First-principles data

compound  symmetry  case  functional  remark  result
the reaction CpH* → (Cp)* + H* on Al/Ni-terminated NiAl(110) precovered with 6.4 Al(CH3) per nm²  -  0.94 nm² cell  harmonic transition-state theory on RPBE//rev-vdW-DF2  the layer rearranges into a higher form than its reference, and a lower one may exist; the reactant is unbound in this method, so this means little  log10 of the forward rate constant in s⁻¹ (200 °C) -31.0; log10 of the forward rate constant in s⁻¹ (300 °C) -23.7; log10 of the forward rate constant in s⁻¹ (400 °C) -18.5
Ge-substituted perovskite BaTiO3 (1 Ge on Ti sites per 8 formula units)  -  unstressed R3m structure  DFT (PBEsol)  not checked against measurements  lowest zone-center optical phonon (40-atom cell, no LO-TO splitting) 93 cm-1; highest zone-center optical phonon (40-atom cell, no LO-TO splitting) 767 cm-1
C14 Laves phase Na2Cs  P63/mmc, No. 194  DFT-r2SCAN optimised crystal structure  r2SCAN + SOC + Boltzmann transport with a constant mean free path  the same calculation in r2SCAN missed its lab check  ordinary weak-field Hall coefficient at 295 K (negative if electron-like) (field along a) -8.47 ×10⁻¹⁰ m³/C; ordinary weak-field Hall coefficient at 295 K (negative if electron-like) (field along c) 0.374 ×10⁻¹⁰ m³/C; ordinary weak-field Hall coefficient at 295 K (negative if electron-like) (averaged over directions) -5.52 ×10⁻¹⁰ m³/C
rutile stannic oxide  P42/mnm, No. 136  F–Al complex (F_O–Al_Sn), charge 0, atom: O with 1 Al at 1.93 Å and 2 Sn at 2.06 to 2.07 Å, 1.9 Å from the defect  PBEsol ΔSCF on r2SCAN geometries  such values missed their lab check  core-level O 1s binding-energy shift (relative to the perfect crystal) -0.31 eV
gas-phase dissociative ionization e⁻ + CuF(vtms) → CuF + SiMe3(vinyl)⁺ + 2 e⁻  -  vtms: vinyltrimethylsilane  B2GP-PLYP-D3(BJ)//ωB97X-D3(BJ)  not checked against measurements  thermochemical threshold energy at 0 K 11.29 eV
amorphous InGaZnO4 with a surface OH density of 6.9 nm⁻²  -  surface Ga atom (bonded to 4 O, and to F of the adsorbate; 1.5 Å below the adsorbate-free surface's top heavy atom) beside reacted F2 (split into F (on Ga and Zn) and F (on Ga)), adsorbed at an areal density of 0.86/nm²  r2SCAN ΔSCF on r2SCAN+rVV10 geometries  its lab check passed, but had no case like this; one small patch, and a learned potential made the glass; the surface is metastable, as it has a lower form; other products may be lower  core-level Ga 2p3/2 binding-energy shift (relative to the substrate's own line) 0.88 eV; initial-state part of the Ga 2p3/2 shift (relative to the substrate's own line) 0.36 eV; final-state (screening) part of the Ga 2p3/2 shift (relative to the substrate's own line) 0.52 eV
gaseous MoS  -  name: molybdenum monosulfide  ωB97M-V//ωB97X-D3(BJ)  not checked against measurements  adiabatic ionization energy 7.34 eV; vertical electron affinity 1.44 eV; adiabatic electron affinity 1.55 eV; anion vertical detachment energy 1.61 eV
antipolar orthorhombic (Pbca) HfO2 with Zr on 50% of the cation sites  -  stress-free, one quasi-random Hf16Zr16O64 cell  r2SCAN+rVV10  -  effective coordination number of Zr 6.8; mean bond length of Zr 2.148 Å; effective coordination number of Hf 6.9; mean bond length of Hf 2.136 Å; effective coordination number of O 3.5; mean bond length of O 2.140 Å
w-GaN with 2.08% As on the anion sublattice  -  no external stress, supercell composition Ga48N47As  DFT (PBEsol)  not checked against measurements  lattice constant a 3.199 Å; lattice constant c 5.214 Å
a-InZnO (In:Zn = 1:3)  -  Zn atom (bonded to 4 O; 2.41 Å from the defect) at an O vacancy holding one H (charge -1; as H on metal; the missing O was bonded to 4 Zn; nearest metals Zn at 1.3 Å, Zn at 1.7 Å, Zn at 1.7 Å, Zn at 2.8 Å and In at 3.3 Å)  LAK on r2SCAN geometries  such values missed their lab check; a learned potential made the glass; it may ionize in a larger cell; metals trap two of the electrons, and in HSE06 such forms are almost never as stable as charge +1; includes a lasting rearrangement of the glass  quadrupole coupling C_Q of ⁶⁷Zn 31.7 MHz
amorphous multicomponent oxide with In, Ga and Zn cations in a mole ratio of 1:3:2  -  Ga atom (with a share of the trapped electrons; neighbours O at 1.88, 1.90 and 1.98 Å; nearest metal Ga at 2.57 Å; 1.41 Å from the defect) at an O vacancy (charge 0; the missing O was bonded to 3 Ga; nearest metals Ga at 1.4 Å, Ga at 1.7 Å, Ga at 1.9 Å, Zn at 3.5 Å and Zn at 3.5 Å)  r2SCAN meta-GGA  not checked against measurements; a learned potential made the glass; with the core hole its sign may differ  initial-state Ga 1s binding-energy shift (relative to its element's mean in the defect-free film) 0.36 eV; initial-state Ga 1s binding-energy shift (relative to the same atom without the defect) 0.27 eV
amorphous In-Ga-Zn oxide (In:Ga:Zn = 2:1:3)  -  O atom (bonded to 2 Ga and 1 Zn at 1.82 to 2.02 Å), defect-free, quenched sample 1  LAK on r2SCAN geometries  such values missed their lab check; a learned potential made the glass  quadrupole coupling C_Q of ¹⁷O 4.51 MHz